Calculations on NbMn3Pd12 intermetallic [#123] with PBEsol yield a density of states within about 0.4 eV of the Fermi level of 0.771 states/eV per atom, a spin polarisation near the Fermi level of 16.40 % and a largest spin moment on one atom of 3.877 μB. With vdW-DF3-opt2, we obtain for Ta3O8 [Pmma] a density of states within about 0.4 eV of the Fermi level of 0.415 states/eV per atom. With PBEsol, we obtain for lanthanum zinc nickel oxide (La4ZnNi3O10) [#2] a density of states within about 0.4 eV of the Fermi level of 0.213 states/eV per atom, a spin polarisation near the Fermi level of -24.31 % and a largest spin moment on one atom of 1.140 μB. Calculations on Ti3AlC2 MAX phase (+4.5% [1-100]/[0001] shear strain) with HSE06 yield a density of states within about 0.4 eV of the Fermi level of 0.226 states/eV per atom, an energy relative to the unstrained cell of 10.85 meV/atom and a shear stress of 6.047 GPa.